Calculations on the cyclo[C(CHCH2)CCHCHCH](a) → cyclo[C(CHCH2)CCCHCH](a) + H(a) step on a NiAl(100) slab with Al termination with harmonic transition-state theory on optB88-vdW//rev-vdW-DF2 (remark: the same calculation in rev-vdW-DF2 missed its lab check on barriers) yield a log10 k_fwd (s⁻¹) at 200 °C of 1.6, a log10 k_fwd (s⁻¹) at 300 °C of 3.7, a log10 k_fwd (s⁻¹) at 400 °C of 5.2 and a log10 of the site-normalized backward rate constant in s⁻¹ at unit coverages, 300 °C of 1.8.
With harmonic transition-state theory on rev-vdW-DF2, we obtain for the reaction Ir(cyclo[C(CH2)CHCHCHCH])(cod)* → Ir(cod)* + cyclo[C(CH2)CHCHCHCH]* on Ir(111) (cod: 1,5-cyclooctadiene) (remark: this method missed its lab check on barriers; an adsorbate's ring lies on the surface, and has nearly left its metal) a log10 k_fwd (s⁻¹) at 200 °C of 9.2, a log10 k_fwd (s⁻¹) at 300 °C of 10.0 and a log10 k_fwd (s⁻¹) at 400 °C of 10.5.
With harmonic transition-state theory on RPBE//rev-vdW-DF2, we obtain for the decomposition of *(CH3)2NNH2 to *N(CH3)2 and *NH2 on CH2CHCH2-modified Ru(0001) (CH2CHCH2 coverage 2.9 nm⁻²) (surface cell area 1.02 nm²) (remark: may be too fast, as any rise to the separated fragments isn't counted; the reactant is unbound in this method, so this means little) a log10 k_fwd (s⁻¹) at 200 °C of 7.8, a log10 k_fwd (s⁻¹) at 300 °C of 8.7 and a log10 k_fwd (s⁻¹) at 400 °C of 9.4.
Calculations on adsorbed CH3C(CH2)CH3 → adsorbed CH3C(CH2)CH2 + adsorbed H on η2-CuAl(001) with Al/Cu termination, lattice axes labelled so that b < c < a with harmonic transition-state theory on r2SCAN+rVV10//rev-vdW-DF2 (remark: the same calculation in rev-vdW-DF2 missed its lab check on barriers) yield a log10 k_fwd (s⁻¹) at 200 °C of 1.7, a log10 k_fwd (s⁻¹) at 300 °C of 3.9, a log10 k_fwd (s⁻¹) at 400 °C of 5.4, a log10 of the site-normalized backward rate constant in s⁻¹ at unit coverages, 300 °C of 1.5 and a log10 of the reactive sticking probability at 300 °C of -4.4.
With harmonic transition-state theory on rev-vdW-DF2, we obtain for the elementary step Al(CH3CH(CH2)CH3)(C5H5)* -> Al(CH3CH(CH2)CH3)* + C5H5* over Al-terminated Ni2Al3(10-11) (remark: this method missed its lab check on barriers; no saddle, as the path falls straight to the products) a log10 k_fwd (s⁻¹) at 200 °C of 11.3, a log10 k_fwd (s⁻¹) at 300 °C of 11.7, a log10 k_fwd (s⁻¹) at 400 °C of 12.0 and a log10 of the site-normalized backward rate constant in s⁻¹ at unit coverages, 300 °C of 3.8.
With harmonic transition-state theory on rev-vdW-DF2, we obtain for the reaction Zr(C2H4)F3* → ZrF3* + C2H4* on Al-terminated D023-ZrAl3(110) (remark: this method missed its lab check on barriers; the saddle has no imaginary mode on a rigid slab) a log10 k_fwd (s⁻¹) at 200 °C of 1.2, a log10 k_fwd (s⁻¹) at 300 °C of 3.3, a log10 k_fwd (s⁻¹) at 400 °C of 4.8 and a log10 of the site-normalized backward rate constant in s⁻¹ at unit coverages, 300 °C of 7.7.
Calculations on the reaction Cu(iPr-amd)* → Cu* + iPr-amd* on Al-terminated θ-CuAl2(001) precovered with 2.7 CH3CH(CH2)CH3 per nm² (1.83 nm² cell, iPr-amd: N,N'-diisopropylacetamidinate) with harmonic transition-state theory on optB88-vdW//rev-vdW-DF2 (remark: the same calculation in rev-vdW-DF2 missed its lab check on clean surfaces' barriers; the surface itself rearranges; the layer rearranges into a lower form than its reference; counts from the reactant's rearranged layer; the search may have missed a lower arrangement of the layer; may be too fast, as any rise to the separated fragments isn't counted) yield a log10 k_fwd (s⁻¹) at 200 °C of 5.0, a log10 k_fwd (s⁻¹) at 300 °C of 6.3 and a log10 k_fwd (s⁻¹) at 400 °C of 7.2.
With harmonic transition-state theory on optB88-vdW//rev-vdW-DF2, we obtain for cleavage of TaCl5* into TaCl4* + Cl* on a TaSi2(10-12) slab terminated by Si and pre-covered by 3.9 N(CH3)2 per nm² (surface cell area 1.53 nm²) (remark: the same calculation in rev-vdW-DF2 missed its lab check on clean surfaces' barriers; the layer rearranges into a higher form than its reference, and a lower one may exist; the barrier may be far too high, as the top wasn't joined to the reactant; no saddle, as the path falls straight to the products; may be too fast, as any rise to the separated fragments isn't counted) a log10 k_fwd (s⁻¹) at 200 °C of -4.2, a log10 k_fwd (s⁻¹) at 300 °C of -1.5, a log10 k_fwd (s⁻¹) at 400 °C of 0.4 and a base-10 logarithm of the reaction probability per incident gas molecule at 300 °C, if not blocked by the layer of -10.8.
With harmonic transition-state theory on RPBE//rev-vdW-DF2, we obtain for the reaction CH3C(O)CHC(CH2)O* → CH2C(O)CHC(CH2)O* + H* on Rh(100) a log10 k_fwd (s⁻¹) at 200 °C of 10.1, a log10 k_fwd (s⁻¹) at 300 °C of 10.6, a log10 k_fwd (s⁻¹) at 400 °C of 10.9 and a log10 of the site-normalized backward rate constant in s⁻¹ at unit coverages, 300 °C of 7.1.
Calculations on the reaction CHCCHCHCO* → CHCHCCH* + CO* on Pt(111) with harmonic transition-state theory on r2SCAN+rVV10//rev-vdW-DF2 (remark: the same calculation in rev-vdW-DF2 missed its lab check on barriers) yield a log10 k_fwd (s⁻¹) at 200 °C of 5.7, a log10 k_fwd (s⁻¹) at 300 °C of 7.1, a log10 k_fwd (s⁻¹) at 400 °C of 8.1 and a log10 of the site-normalized backward rate constant in s⁻¹ at unit coverages, 300 °C of 1.2.
Calculations on the surface reaction SiH3N(C(CH3)(NCH3))(CH3)(ads) → Me-amd(ads) + SiH3(ads) on CoSi2(110) (Co/Si termination) (Me-amd: N,N'-dimethylacetamidinate) with harmonic transition-state theory on rev-vdW-DF2 (remark: this method missed its lab check on barriers; it probably has a faster way to split; DFT didn't follow the whole path) yield a log10 k_fwd (s⁻¹) at 200 °C of 11.4, a log10 k_fwd (s⁻¹) at 300 °C of 11.6, a log10 k_fwd (s⁻¹) at 400 °C of 11.7, a log10 of the site-normalized backward rate constant in s⁻¹ at unit coverages, 300 °C of -2.8 and a log10 of the reactive sticking probability at 300 °C of -0.2.
Calculations on the splitting of SiH3SiH* into SiH3* and SiH* on the (010) face of NiSi terminated by nickel and silicon (b the shortest axis, c the longest) with harmonic transition-state theory on RPBE//rev-vdW-DF2 (remark: the saddle has no imaginary mode on a rigid slab; the saddle is mainly another motion than the bond's breaking) yield a log10 k_fwd (s⁻¹) at 200 °C of 8.2, a log10 k_fwd (s⁻¹) at 300 °C of 9.1 and a log10 k_fwd (s⁻¹) at 400 °C of 9.7.
With harmonic transition-state theory on rev-vdW-DF2, we obtain for the reaction MoH2(EtCp)2* → MoH2(cyclo[C(CHCH3)CHCHCHCH])(EtCp)* + H* on Mo(110) precovered with 9.1 NH per nm² (surface cell area 1.75 nm²) (remark: this method missed its lab check on clean surfaces' barriers; the layer rearranges into a higher form than its reference, and a lower one may exist; an adsorbate's ring lies on the surface, and has nearly left its metal; the layer has a lower arrangement that the search missed; may be too fast, as any rise to the separated fragments isn't counted) a log10 k_fwd (s⁻¹) at 200 °C of 8.2, a log10 k_fwd (s⁻¹) at 300 °C of 8.9 and a log10 k_fwd (s⁻¹) at 400 °C of 9.4.
With harmonic transition-state theory on rev-vdW-DF2, we obtain for the reaction CoCp2* → Co(cyclo[CCHCHCHCH])(Cp)* + H* on Co/Si-terminated CoSi(100) precovered with 10.2 H per nm² (1.56 nm² cell) (remark: this method missed its lab check on clean surfaces' barriers; includes a transfer of charge that depends on the cell, and is probably overstated; may be too fast, as any rise to the separated fragments isn't counted) a log10 k_fwd (s⁻¹) at 200 °C of 8.6, a log10 k_fwd (s⁻¹) at 300 °C of 9.2 and a log10 k_fwd (s⁻¹) at 400 °C of 9.6.
With harmonic transition-state theory on optB88-vdW//rev-vdW-DF2, we obtain for H elimination from cyclo[C(CH2)CHCHCHCH]* to cyclo[C(CH)CHCHCHCH]* + H* on HfSi(210) with Si termination (axes b < c < a) (remark: the same calculation in rev-vdW-DF2 missed its lab check on barriers) a log10 k_fwd (s⁻¹) at 200 °C of 1.6, a log10 k_fwd (s⁻¹) at 300 °C of 3.6, a log10 k_fwd (s⁻¹) at 400 °C of 5.0, a log10 of the site-normalized backward rate constant in s⁻¹ at unit coverages, 300 °C of 6.7 and a log10 of the reactive sticking probability at 300 °C of 0.0.
With harmonic transition-state theory on rev-vdW-DF2, we obtain for the reaction CHCHCHC* → C2H2* + CHC* on Si/Ti-terminated C54-TiSi2(131) (axes a < b < c) (remark: this method missed its lab check on barriers) a log10 k_fwd (s⁻¹) at 200 °C of -6.3, a log10 k_fwd (s⁻¹) at 300 °C of -2.9, a log10 k_fwd (s⁻¹) at 400 °C of -0.4 and a log10 of the site-normalized backward rate constant in s⁻¹ at unit coverages, 300 °C of 0.6.